First-principles data

[r2SCAN] ReMoS₂Te₂ (space group Imm2), neutral Te(S) (next to 2 Mo and 1 Re), vs. pure elements, 24 atoms/cell: E_f = 1.29 eV
[PBEsol] LuNi₄Cd intermetallic (space group F-43m), neutral Va(Lu), vs. pure elements, 24 atoms/cell: E_f = 4.28 eV
[r2SCAN] ZnCuPtY₃Mg₃ (space group P3), neutral Mgᵢ, vs. pure elements, 27 atoms/cell: E_f = 2.17 eV
[LDA] ordered In₀.₇₅Al₀.₂₅As (space group P-4m2), neutral In(As) (next to 2 Al and 2 In), vs. pure elements, 32 atoms/cell (remark: doubtful: it includes the strain energy of another functional's geometry): E_f = 2.11 eV